{"compound": "orthorhombic lithium oxide", "space_group": "Pnma, No. 62", "system": "(010) facet, 9.3 Å film", "method": "PBEsol+D3", "remark": "doubtful: it includes the strain energy of another functional's geometry", "surface energy σ [J m⁻²]": 1.40}
{"compound": "tetragonal NbRu3", "space_group": "I4/mmm, No. 139", "system": "(100) facet, 7.7 Å film", "method": "SevenNet-0 (machine-learned potential)", "surface energy σ [J m⁻²]": 2.44}
{"compound": "rhombohedral CoPt3", "space_group": "R-3m, No. 166", "system": "(11-20) facet, 8.2 Å film", "method": "r2SCAN+rVV10", "remark": "doubtful: it includes the strain energy of another functional's geometry", "surface energy σ [J m⁻²]": 2.58}
{"compound": "orthorhombic Si2CSn", "space_group": "Fmm2, No. 42", "system": "(100) facet, 12.8 Å film", "method": "PET-OMat-S (machine-learned potential)", "surface energy σ [J m⁻²]": 0.93}
{"compound": "orthorhombic Sc3SeS2", "space_group": "Immm, No. 71", "system": "(100) facet, 5.5 Å film", "method": "HSE12s", "remark": "doubtful: it includes the strain energy of another functional's geometry", "surface energy σ [J m⁻²]": 0.96}
{"compound": "tetragonal Zr4NO", "space_group": "I4_1md, No. 109", "system": "(110) facet, 10.7 Å film", "method": "vdW-DF3-opt2", "remark": "doubtful: it includes the strain energy of another functional's geometry", "surface energy σ [J m⁻²]": 2.51}
{"compound": "Ti4Co5Ag", "space_group": "P4/mmm", "system": "(101) surface, 11.7 Å film", "method": "SevenNet-l3i5 (machine-learned potential)", "surface energy σ [J m⁻²]": 1.93}
{"compound": "GdPtP", "space_group": "P-6m2", "system": "(11-20) surface, 6.2 Å film", "method": "DFT (PBEsol)", "surface energy σ [J m⁻²]": 1.55}
{"compound": "rhombohedral Mg4RhAu2Ag", "space_group": "R-3m, No. 166", "system": "(11-20) facet, 11.3 Å film", "method": "r2SCAN+SOC", "remark": "doubtful: it includes the strain energy of another functional's geometry", "surface energy σ [J m⁻²]": 1.09}
{"compound": "PuOs2Si2", "space_group": "I4/mmm", "system": "(100) surface, 4.1 Å film", "method": "DFT (r2SCAN)", "remark": "doubtful", "surface energy σ [J m⁻²]": 2.31}
{"compound": "HfAuZn4", "space_group": "P6/mmm", "system": "(11-20) surface, 8.6 Å film", "method": "PET-MAD-S 1.6 (machine-learned potential)", "surface energy σ [J m⁻²]": 1.40}
{"compound": "monoclinic strontium zirconate", "space_group": "C2/c, No. 15", "system": "(001) facet, 5.5 Å film", "method": "DFT (PBEsol)", "surface energy σ [J m⁻²]": 0.88}